Simulation summary

Formula & Space group & System & Method & Remark & Result \\
\hline
MgHfN2 & R-3m & (10-10) surface, 3.7 Å film & DFT (PBEsol) & - & mean nearest-neighbor separation 2.029 Å; film thickness (nucleus to nucleus) 3.379 Å; shortest interatomic distance d$_{min}$ 1.998 Å \\
tetragonal La$_{2}$Pt$_{3}$InGe$_{4}$ & P$\bar{4}$m2, #115 & neutral germanium vacancy defect (VGe) (site 3 of 3), supercell size: 30 atoms & r²SCAN+D3(BJ)-ATM+SOC & - & mean density of states in a window of roughly ±0.4 eV centred on E$_{F}$ 0.380 states/eV per atom \\
triclinic cupric tungstate(100) slab & - & slab thickness = 9.3 Å & DFT (r2SCAN) & not the ground state; doubtful: the run may have ended in a false, metastable or unconverged electronic or spin state & E$_{vac}$ − E$_{VBM}$ 5.84 eV \\
orthorhombic BaAg$_{2}$ & Cmmm, #65 & indium at the silver position (InAg), 1 of 16 replaced & MS-PBEl & - & mean density of states in a window of roughly ±0.4 eV centred on E$_{F}$ 0.477 states/eV per atom \\
monoclinic YSc$_{5}$AlN$_{7}$ & Cm, #8 & phosphorus at the nitrogen position (PN) (site 2 of 7), 1 of 14 replaced & SCAN+rVV10 & doubtful: it includes the strain energy of another functional's geometry & energy of substitution 2.40 eV \\
monoclinic Ca$_{3}$Ir$_{2}$Ge$_{4}$ & C2/m, #12 & iron at the iridium position (FeIr), 1 of 8 replaced & vdW-DF2 & - & mean density of states in a window of roughly ±0.4 eV centred on E$_{F}$ 0.468 states/eV per atom \\
tetragonal Ta$_{2}$Ir$_{2}$Au & P4/mbm, #127 & neutral iridium-on-tantalum antisite defect (IrTa), supercell size: 30 atoms & DFT-LDA & - & mean density of states in a window of roughly ±0.4 eV centred on E$_{F}$ 0.581 states/eV per atom \\
MgY2CoC & P4/mmm & - & r²SCAN+SOC & - & mean density of states in a window of roughly ±0.4 eV centred on E$_{F}$ 0.553 states/eV per atom \\
cubic CuGaCr$_{4}$S$_{8}$ & F$\bar{4}$3m, #216 & neutral interstitial chromium (Cr$_{i}$), supercell size: 28 atoms & hybrid DFT (HSE06) & not the ground state; doubtful: the moment doesn't fit the electron count, so bands are partly filled on this k-mesh & calculated electronic gap between occupied and empty levels 0.000 eV; M$_{tot}$ per cell 29.5 Bohr magnetons; highest spin magnetic moment among all atomic sites 3.904 Bohr magnetons \\
PtSSe & R-3m & sheet, 1 layer & optB88-vdW & - & cleaving energy 0.46 J/m² \\
C15 TiCr$_{2}$ & - & - & DFT (r2SCAN) & - & mean density of states in a window of roughly ±0.4 eV centred on E$_{F}$ 0.586 states/eV per atom \\
tetragonal HfCuSiAs(100) slab & P4/nmm, #129 & slab thickness = 7.2 Å & AM05 & - & electron work function 4.42 eV \\
Co8NiAg & P3m1 & Pt substituting for Co (site 5 of 8), 4.17% Pt & DFT (PBEsol) & - & mean density of states in a window of roughly ±0.4 eV centred on E$_{F}$ 0.911 states/eV per atom; spin polarization near the Fermi level -56.19 %; M$_{tot}$ per cell 39.67 Bohr magnetons; highest spin magnetic moment among all atomic sites 1.742 Bohr magnetons \\
hexagonal La$_{3}$RuIn(10$\bar{1}$0) slab & P6$_{3}$/mmc, #194 & slab thickness = 6.5 Å & DFT (PBEsol) & - & electron work function 3.11 eV \\
SrCuBiSe3 & P21/m & (010) surface, 6.1 Å film & PET-OMat-S+D3(BJ) (machine-learned potential) & - & surface energy 0.79 J/m² \\
monoclinic Co$_{5}$NiAl$_{6}$(100) slab & P2/m, #10 & slab thickness = 12.0 Å & DFT (PBEsol) & - & surface energy 2.24 J/m² \\
SrRhZnIn & R3m & (11-20) surface, 8.8 Å film & r²SCAN+D3(BJ) & - & mean density of states in a window of roughly ±0.2 eV centred on E$_{F}$ 0.661 states/eV per atom \\
Hg7ZnAsTe7 & P1 & close pair & DFT (PBEsol) & doubtful: the reference from which the result counts may be unsound & pair interaction energy (negative = attractive) 0.034 eV \\
tetragonal ScNi$_{5}$Al$_{4}$(110) slab & P4/mmm, #123 & slab thickness = 4.1 Å & DFT (r2SCAN) & - & electron work function 4.38 eV \\
monoclinic V$_{5}$Pd(100) slab & C2/m, #12 & slab thickness = 8.9 Å & DFT (PBEsol) & - & surface energy 3.24 J/m² \\
orthorhombic In$_{2}$Al$_{2}$NAs$_{3}$ & Amm2, #38 & neutral aluminum vacancy defect (VAl), 32-atom cell, μ$_{i}$ = μ$_{i}$(pure element) & DFT (PBEsol) & - & formation enthalpy 3.08 eV \\
tetragonal HfNbRh$_{6}$ & P4/mmm, #123 & neutral hafnium-on-rhodium antisite defect (HfRh) (site 1 of 2), supercell size: 32 atoms & HISS & - & mean density of states in a window of roughly ±0.4 eV centred on E$_{F}$ 0.396 states/eV per atom \\
monoclinic Ag$_{7}$Cu$_{2}$ & C2/m, #12 & neutral interstitial silver (Ag$_{i}$), 36-atom cell, Cu-rich growth conditions & DFT (PBEsol) & - & formation enthalpy 1.98 eV \\
HfPt$_{2}$ & - & slab model of the (101) surface, ~13 Å thick ({301} of the parent tetragonal lattice), outermost Pt replaced by Pd & optB88-vdW & - & electron work function 4.61 eV \\